DFT results

Crystal  System  Functional  Remark  Result
a free-standing (001) film of 6 cation layers cut from polar orthorhombic (Pca21) Hf0.5Zr0.5O2  polar axis c, Hf and Zr in alternate planes, at +1.5% biaxial strain, with 1 × (OH⁻ added on the positive face and H⁺ added on the negative face) per 27 Å² cell  LDA on r2SCAN+rVV10 geometries  not checked against measurements; rough, as the bare film leaves this phase  H$_2$O adsorption energy per pair of charges placed on the faces, relative to the clean slab (negative if exothermic) -1.604 eV
slab model of the orthorhombic Pca21 ZrO$_2$ (101) surface (free-standing, 6 cation layers)  polar c axis, F⁻ adsorption on the positive face and F-for-O substitution on the negative face, 1 of each per 37 Å² surface cell  one-shot HSE06 on r2SCAN+rVV10 orbitals and geometries  not checked against measurements; the bare film is only metastable  reaction energy per pair of surface charges added to the bare film, consuming HF and releasing H$_2$O (negative = favorable) -3.541 eV; change in ionization potential relative to the bare film (from the bulk VBM, averaged over both surfaces) 0.76 eV
substrate-free HfO$_2$ film 6 cation layers thick, cut parallel to the (100) plane of the cubic Fm-3m crystal  each surface carrying 1 added H$_2$O per 25 Å²  one-shot HSE06 on r2SCAN+rVV10 orbitals and geometries  the same calculation in r2SCAN+rVV10 missed its lab check; the film left that phase as it relaxed, and what it became depends on the search; the bare film was held to its symmetry  E$_{ads}$ per H$_2$O on the clean slab (negative if exothermic) -4.231 eV